First-principles data

At the r²SCAN level, an K atom dissolved interstitially in amorphous W₂N (relaxed from the largest voids, mean over sites) (remark: this method missed its lab check; a learned potential made the glass; single hops understate the barrier to diffusion) shows a lowest single-hop migration barrier of 3.77 eV and a solution energy at the saddle point of the lowest-barrier hop, relative to bulk K of 5.15 eV.
According to r²SCAN, an W atom dissolved interstitially in amorphous Hf₄₁Si₁₁N₄₈ (relaxed from the largest voids, mean over sites) (remark: this method missed its lab check; a learned potential made the glass; single hops understate the barrier to diffusion) has a lowest single-hop migration barrier of 1.48 eV and a solution energy at the saddle point of the lowest-barrier hop, relative to bulk W of 3.48 eV.
At the r²SCAN level, an Si atom dissolved interstitially in amorphous Ti₄₂Si₈N₅₀ (relaxed from the largest voids, mean over sites) (remark: this method missed its lab check; a learned potential made the glass; other atoms move most in some hops; the glass settled further at some sites; single hops understate the barrier to diffusion) shows a lowest single-hop migration barrier of 1.10 eV and a solution energy at the saddle point of the lowest-barrier hop, relative to bulk Si of 1.54 eV.
According to RPBE on r2SCAN geometries, an extra Ta atom in amorphous Ru37Ta37N26 (relaxed from the largest voids, mean over sites) (remark: the same calculation in r2SCAN missed its lab check; a learned potential made the glass; single hops understate the barrier to diffusion) has a lowest single-hop migration barrier of 1.88 eV and a solution energy at the saddle point of the lowest-barrier hop, relative to bulk Ta of 2.17 eV.
At the PBEsol on r2SCAN geometries level, an extra Mo atom in amorphous WSi2 (relaxed from the largest voids, mean over sites) (remark: the same calculation in r2SCAN missed its lab check; a learned potential made the glass; single hops understate the barrier to diffusion) shows a lowest single-hop migration barrier of 1.23 eV and a solution energy at the saddle point of the lowest-barrier hop, relative to bulk Mo of 0.76 eV.
According to PBEsol on r2SCAN geometries, an Ru atom dissolved interstitially in amorphous Ti₄₂C₁₇N₄₁ (relaxed from the largest voids, mean over sites) (remark: the same calculation in r2SCAN missed its lab check; a learned potential made the glass; single hops understate the barrier to diffusion) has a lowest single-hop migration barrier of 1.37 eV and a solution energy at the saddle point of the lowest-barrier hop, relative to bulk Ru of 1.85 eV.
According to PBEsol on r2SCAN geometries, an Sn atom dissolved interstitially in amorphous TiN (relaxed from the largest voids, mean over sites) (remark: the same calculation in r2SCAN missed its lab check; a learned potential made the glass; the glass settled further at some sites; single hops understate the barrier to diffusion) has a lowest single-hop migration barrier of 2.15 eV and a solution energy at the saddle point of the lowest-barrier hop, relative to bulk Sn of 3.17 eV.
According to RPBE on r2SCAN geometries, an Mo atom dissolved interstitially in amorphous Ni₅₀Zr₅₀ (relaxed from the largest voids, mean over sites) (remark: the same calculation in r2SCAN missed its lab check; a learned potential made the glass; single hops understate the barrier to diffusion) has a lowest single-hop migration barrier of 0.83 eV.
At the PBEsol on r2SCAN geometries level, an extra Mo atom in amorphous TaN (relaxed from the largest voids, mean over sites) (remark: the same calculation in r2SCAN missed its lab check; a learned potential made the glass; the glass settled further at some sites; single hops understate the barrier to diffusion) shows a lowest single-hop migration barrier of 1.92 eV and a solution energy at the saddle point of the lowest-barrier hop, relative to bulk Mo of 2.43 eV.
At the RPBE on r2SCAN geometries level, an Na atom dissolved interstitially in amorphous WN (relaxed from the largest voids, mean over sites) (remark: the same calculation in r2SCAN missed its lab check; a learned potential made the glass; other atoms move most in some hops; single hops understate the barrier to diffusion) shows a lowest single-hop migration barrier of 2.39 eV and a solution energy at the saddle point of the lowest-barrier hop, relative to bulk Na of 2.47 eV.
According to RPBE on r2SCAN geometries, an Ru atom dissolved interstitially in amorphous Ta₅₀Si₂₀N₃₀ (relaxed from the largest voids, mean over sites) (remark: the same calculation in r2SCAN missed its lab check; a learned potential made the glass; single hops understate the barrier to diffusion) has a lowest single-hop migration barrier of 1.17 eV and a solution energy at the saddle point of the lowest-barrier hop, relative to bulk Ru of 1.04 eV.
According to PBEsol on r2SCAN geometries, an extra Hf atom in amorphous Ti37Al27C36 (relaxed from the largest voids, mean over sites) (remark: the same calculation in r2SCAN missed its lab check; a learned potential made the glass; single hops understate the barrier to diffusion) has a lowest single-hop migration barrier of 1.88 eV and a solution energy at the saddle point of the lowest-barrier hop, relative to bulk Hf of 1.44 eV.
At the RPBE on r2SCAN geometries level, an extra Ti atom in amorphous Ru37Ta37N26 (relaxed from the largest voids, mean over sites) (remark: the same calculation in r2SCAN missed its lab check; a learned potential made the glass; single hops understate the barrier to diffusion) shows a lowest single-hop migration barrier of 1.53 eV and a solution energy at the saddle point of the lowest-barrier hop, relative to bulk Ti of 0.82 eV.
According to PBEsol on r2SCAN geometries, an extra Ti atom in amorphous Ti47N33O20 (relaxed from the largest voids, mean over sites) (remark: the same calculation in r2SCAN missed its lab check; a learned potential made the glass; single hops understate the barrier to diffusion) has a lowest single-hop migration barrier of 1.40 eV and a solution energy at the saddle point of the lowest-barrier hop, relative to bulk Ti of 0.18 eV.
At the RPBE on r2SCAN geometries level, an Nb atom dissolved interstitially in amorphous Ti₃₇Al₂₇C₃₆ (relaxed from the largest voids, mean over sites) (remark: the same calculation in r2SCAN missed its lab check; a learned potential made the glass; other atoms move most in some hops; single hops understate the barrier to diffusion) shows a lowest single-hop migration barrier of 1.21 eV and a solution energy at the saddle point of the lowest-barrier hop, relative to bulk Nb of 1.26 eV.
At the r²SCAN level, an Mg atom dissolved interstitially in amorphous Ru₅₀Ta₅₀ (relaxed from the largest voids, mean over sites) (remark: this method missed its lab check; a learned potential made the glass; other atoms move most in some hops; single hops understate the barrier to diffusion) shows a lowest single-hop migration barrier of 1.66 eV.
According to r²SCAN, an In atom dissolved interstitially in amorphous TiN (relaxed from the largest voids, mean over sites) (remark: this method missed its lab check; a learned potential made the glass; other atoms move most in some hops; the glass settled further at some sites; single hops understate the barrier to diffusion) has a lowest single-hop migration barrier of 2.83 eV and a solution energy at the saddle point of the lowest-barrier hop, relative to bulk In of 4.13 eV.
According to r²SCAN, an extra Zr atom in amorphous Ta2N (relaxed from the largest voids, mean over sites) (remark: this method missed its lab check; a learned potential made the glass; other atoms move most in some hops; the glass settled further at some sites; single hops understate the barrier to diffusion) has a lowest single-hop migration barrier of 2.49 eV and a solution energy at the saddle point of the lowest-barrier hop, relative to bulk Zr of 1.83 eV.
According to PBEsol on r2SCAN geometries, an Al atom dissolved interstitially in amorphous Ta₇₅Si₂₅ (relaxed from the largest voids, mean over sites) (remark: the same calculation in r2SCAN missed its lab check; a learned potential made the glass; single hops understate the barrier to diffusion) has a lowest single-hop migration barrier of 0.75 eV and a solution energy at the saddle point of the lowest-barrier hop, relative to bulk Al of 1.75 eV.
According to r²SCAN, an In atom dissolved interstitially in amorphous TaN (relaxed from the largest voids, mean over sites) (remark: this method missed its lab check; a learned potential made the glass; single hops understate the barrier to diffusion) has a lowest single-hop migration barrier of 3.51 eV and a solution energy at the saddle point of the lowest-barrier hop, relative to bulk In of 5.30 eV.
According to PBEsol on r2SCAN geometries, an Ir atom dissolved interstitially in amorphous Mo₂C (relaxed from the largest voids, mean over sites) (remark: the same calculation in r2SCAN missed its lab check; a learned potential made the glass; other atoms move most in some hops; single hops understate the barrier to diffusion) has a lowest single-hop migration barrier of 2.25 eV and a solution energy at the saddle point of the lowest-barrier hop, relative to bulk Ir of 3.01 eV.
According to RPBE on r2SCAN geometries, an Mo atom dissolved interstitially in amorphous Ru₈₀P₂₀ (relaxed from the largest voids, mean over sites) (remark: the same calculation in r2SCAN missed its lab check; a learned potential made the glass; single hops understate the barrier to diffusion) has a lowest single-hop migration barrier of 1.37 eV.
According to PBEsol on r2SCAN geometries, an extra Rh atom in amorphous NbN (relaxed from the largest voids, mean over sites) (remark: the same calculation in r2SCAN missed its lab check; a learned potential made the glass; the glass settled further at some sites; single hops understate the barrier to diffusion) has a lowest single-hop migration barrier of 1.70 eV and a solution energy at the saddle point of the lowest-barrier hop, relative to bulk Rh of 1.79 eV.
At the RPBE on r2SCAN geometries level, an Ga atom dissolved interstitially in amorphous TaN (relaxed from the largest voids, mean over sites) (remark: the same calculation in r2SCAN missed its lab check; a learned potential made the glass; the glass settled further at some sites; single hops understate the barrier to diffusion) shows a lowest single-hop migration barrier of 1.54 eV and a solution energy at the saddle point of the lowest-barrier hop, relative to bulk Ga of 2.95 eV.